compound & system & functional & remark & result \\
\hline
O-site F dopant in low-density a-InGaZnO₄ (4.75 g/cc) & at an O site originally bonded to Ga at 1.82 Å, In at 2.07 Å, In at 2.17 Å & HSE06 (relaxed in HSE06) & a learned potential made the glass; not checked against measurements; one site in one model & (+1/-1) thermodynamic transition level below the conduction band edge 0.12 eV \\
amorphous phase of TiSi₂O₆ & reaction Ti-O + H2O → Ti-OH + H-O of one molecule with one Ti-O bond, at one 2.18 Å bond picked for a low transition state and for a low product, with the attacked Ti bonded to 6 O, and the leaving O to 3 Ti at angles of 92° and 98° to the bond & transition-state theory on r²SCAN+rVV10 & not checked against measurements; a learned potential made the glass; other bonds change too; the search is unsure in glasses with a metal; no tunnelling or back reaction & log10 rate coefficient (s⁻¹, molecule already at the bond, 400 °C) 9.9; log10 per-bond rate (s⁻¹, equilibrated with 1 bar of gas, 400 °C) 9.0; log10 rate coefficient (s⁻¹, molecule already at the bond, 900 °C) 11.3; log10 per-bond rate (s⁻¹, equilibrated with 1 bar of gas, 900 °C) 7.2 \\
bare GaN(10-10) & surface Ga atom (bonded to 3 N, and to N of the adsorbate; level with the adsorbate-free surface's top heavy atom; Ga-N 1.87 to 1.98 Å, Ga-adsorbate N 2.04 Å; one of 2 alike) beside the adsorbed product of the step Hf(NMe2)4 → Hf(NMe2)3* + NMe2*, coverage 1.01 per nm² & HSE06 ΔSCF on r²SCAN+rVV10 geometries & its lab check passed, but had no case like this; its calibration, in a metal, may not carry over; the product may have lower forms & Ga 2p3/2 XPS peak position on a binding-energy scale zeroed at the adsorbate-free surface's vacuum level and calibrated with one measured line 1121.63 eV \\
zero-bias junction of w-AlN(0001) with C-terminated TiC(111) on both sides & 8 cation planes thick, rock-salt TiC strained to fit the film, abrupt single-domain model & PBEsol on r²SCAN+rVV10 geometries & the same calculation in r2SCAN+rVV10 missed its lab check; includes any change in the interface's bonding & n-type Schottky barrier for P away from the electrode relative to P toward it -2.42 eV \\